DFT results

r2SCAN run on H-covered Si(110) (one H on each first-layer Si) after incorporating 0.8 HF units per nm² of surface, recoil ejection of SiHF from the surface, SiHF recoiling as a unit along the outward normal, bound to the surface by 2 Si–Si bonds, its Si initially 1.45 Å below the uppermost atom, 1.25 nm² supercell at 0 K (remark: Bader's method divides the host's own bonds unreliably) finished: initial Bader charge of the Si recoil atom = 1.35 e, avg. Bader charge (bonded Si neighbors, pre-kick) = 0.66 e
rev-vdW-DF2 run on Rh(hfac)(CO)2 adsorbed on Rh(111) precovered with 5.7 CO per nm², 1.57 nm² cell, hfac: hexafluoroacetylacetonate (remark: this method missed its lab check on clean surfaces) finished: E_ads (negative if bound) = -2.46 eV, coverage-induced change in adsorption energy from the clean surface (positive if weaker) = 0.92 eV
r²SCAN on r²SCAN+rVV10 geometries run on hydroxylated anatase TiO2(001), with 4.7 terminal OH per nm², C atom (in C4H8O; bonded to 3 H and C) of reacted butanal (turned into C4H9O2 (with OH from the slab, on Ti)), coverage 0.78 per nm² (remark: the real surface's full reconstruction is left out; other products may be lower) finished: ground-state partial charge on C from Bader analysis = 0.02 e, Bader atomic charge q(C) in the core-hole final state, hole charge counted = -1.10 e, Bader electrons gained by the adsorbate upon core-hole creation (overestimates the charge transfer) = 0.10
ωB97M-V//ωB97X-D3(BJ) run on gas-phase protolysis Pt(acac)2 + HN(CH3)2 → Pt(N(CH3)2)(acac) + Hacac, Hacac: acetylacetone (enol), acac: acetylacetonate finished: Eckart tunneling coefficient of the highest-lying transition state at 100 °C = 1, Eckart tunneling coefficient of the highest-lying transition state at 200 °C = 1, Eckart tunneling coefficient of the highest-lying transition state at 300 °C = 1, Eckart tunneling coefficient of the highest-lying transition state at 400 °C = 1
rev-vdW-DF2//r²SCAN+rVV10 run on XeF2 adsorbed on bare bixbyite In2O3(111), coverage 0.56 per nm², reacted: split into XeF (on O) and F (on In), 1 Xe-F bond opened (remark: not checked against measurements; other products may be lower) finished: reaction energy for chemisorption from the gas, with reaction at the surface (negative = exothermic) = -1.84 eV
HSE06 ΔSCF on r²SCAN+rVV10 geometries run on clean (001) face of HfO2 in the monoclinic phase, Si atom (bonded to 3 Cl and Si) of intact adsorbed Si2Cl6, surface coverage 0.95 nm⁻² (remark: its lab check passed, but had no case like this; the surface is metastable, as it has a lower form; at best metastable, as a reacted form is lower) finished: Si 2p3/2 BE (vs. E_vac of the adsorbate-free surface, one-point calibration to experiment) = 107.60 eV
ωB97M-V//ωB97X-D3(BJ) run on product complex of the gas-phase silylation TaH3Cp2 + SiH4 → TaH3(SiH3)Cp + CpH, spin-zero state (remark: not checked against measurements) finished: 298 K enthalpy referenced to the isolated reactants = 67.1 kJ/mol
LAK on r²SCAN geometries run on substitutionally Sb-doped Zn2SnO4 (P4122) (6.25% of Zn sites, 1.5×10²¹ cm⁻³), charge-neutral periodic doping, site bonded to 4 oxygen atoms, cell fixed to the undoped r2SCAN lattice, dopant site symmetry 2, no spin-orbit interaction (remark: not checked against measurements; one dopant per cell can't show mixed charge states) finished: n/N_D = 1
LC-ωPBE-D3(BJ)/SMD//B3LYP-D4 run on breaking of the Ga-O bond in a cluster model of Ga2O3, Ga(OH)2(H2O)-OGa(OH)2(H2O), on reaction with H2SO4 in the aqueous phase, microsolvated by 3 additional H2O, c(preassociated etchant) = 1 mol/L, entering ligand first adds to the metal center (remark: this method missed its lab check; the metal has fewer neighbors than in many solids, so may react far more easily than its film; the metal may hold too few waters; ωB97M-V's barriers on metals are below measured ones; forms with a further bridge, which can be much lower, were left out) finished: maximum Gibbs energy rise from the reactants or any minimum to a later transition state at 25 °C = 52.2 kJ/mol, log10 of the pseudo-first-order Eyring rate constant per bond in s⁻¹ at 25 °C and 1 mol/L preassociated etchant = 3.6
ωB97X-D3(BJ) run on post-reaction complex of the gas-phase protolysis Sb(N(CH3)2)3 + CH3OH → Sb(N(CH3)2)2(CH3O) + HN(CH3)2, spin-zero state finished: ΔS(298 K, 1 bar) relative to separated reactants = -148.9 J/(mol K), overall charge on the first reactant's atoms by Hirshfeld (stockholder) partitioning = 0.11 e
HSE06-D3(BJ)//r²SCAN+rVV10 run on α-cristobalite SiO2(101) surface with a single-silanol density of 4.9 nm⁻², reaction O-V(NMe2)3* → O-VH(NMe2)2* + MeN=CH2 (β-hydride elimination; following O-H* + V(NMe2)4 → O-V(NMe2)3* + HNMe2; the grafted V is bonded to one O of the surface), 1.63 nm² surface cell (remark: not checked against measurements; the initial surface has a lower form; the reference surface isn't in its lowest form) finished: overall reaction energy, products separated = 2.18 eV, energy of reaction to the separated products, best of the sites examined = 2.08 eV, ΔE(ads. products), pre-desorption reaction energy = 1.40 eV
r2SCAN run on amorphous InGaO_x (In/Ga = 1/1), O atom (bonded to 3 In and 1 Ga; 2.99 Å from the defect) at interstitial H (charge -1; as H on metal; nearest metals In at 1.8 Å, Ga at 2.9 Å, Ga at 3.0 Å, Ga at 3.2 Å and Ga at 3.3 Å) (remark: not checked against measurements; a learned potential made the glass; usually not the lowest form at this charge; without the cell's charged background, about 0.2 eV higher per unit of positive charge; with the core hole its sign may differ) finished: initial-state contribution to the O 1s binding energy shift from the average over O atoms in the defect-free film = -0.07 eV, change in the atom's initial-state O 1s binding energy on introducing the defect = -0.24 eV